First-principles data

Formula  System  Theory  Remark  Result
reduced-density amorphous InGaZnO₄ (ρ = 5.53 g cm⁻³)  In atom (with a share of the trapped electrons; neighbours O at 2.09, 2.23, 2.38 and 2.40 Å; nearest metal Zn at 2.65 Å; 1.89 Å from the defect) at an O vacancy (charge 0; the missing O was bonded to 1 In, 1 Ga and 2 Zn; nearest metals In at 1.9 Å, Zn at 2.0 Å, Zn at 2.2 Å, Ga at 2.3 Å and Zn at 3.6 Å)  r2SCAN meta-GGA  a learned potential made the glass  gain ΔN_s in sphere-integrated s-state occupation, referenced to the same atom in the defect-free system 0.22
SiO₂ (amorphous, surface OH: 4.1 nm⁻²)  band of the antisymmetric Si-H stretch of SiH3 bonded to O (one mode per cell) at the reacting site before the step O-H* + O-SiH3* → (O)2SiH2* + H2 (earlier: SiH3(NiPr2) binds at O-H and loses NiPr2 as HNiPr2), supercell cross-section 1.5 nm²  rev-vdW-DF2  such values missed their lab check in r2SCAN+rVV10; one small patch, and a learned potential made the glass  harmonic vibrational wavenumber ν̃ 2195 cm⁻¹